First-principles data

## HfVS4 [P-3m1]
hybrid DFT (HSE06) results
magnetization M: 0.17 μB/atom

## FePdB2 [Amm2]
DFT (LDA) results
magnetization M: 0.22 μB/atom

## Mn2STe [R3m], sheared by +0.75% between the [0001] and [11-20] axes
revTPSS results
magnetization M: 2.46 μB/atom

## MnOF [Pnma]
LDA+U results
magnetization M: 1.33 μB/atom

## VTiO3 [Pm-3m], at p = 4 GPa
PBEsol+SOC results
magnetization M: 0.60 μB/atom

## Cr2SeTe [Pmn21], +0.8% strain applied along the [100] axis
DFT (PBEsol) results
magnetization M: 0.00 μB/atom

## TiCrI6 [R3]
DFT (PBEsol) results
magnetization M: 0.50 μB/atom

## Sr2Ca2Mn2O7 [P21/c]
PBE+U results
magnetization M: 0.61 μB/atom